Formula	System	Method	Remark	C_Q(⁷¹Ga) [MHz]
amorphous InGaZnO4	Ga atom (bonded to 4 O; 2.57 Å from the defect) at an O vacancy (charge +2; the missing O was bonded to 2 Ga and 1 Zn; nearest metals Zn at 1.6 Å, Ga at 2.3 Å, Ga at 2.3 Å, Ga at 2.6 Å and Ga at 3.2 Å)	LAK on r2SCAN geometries	such values missed their lab check; a learned potential made the glass	26.1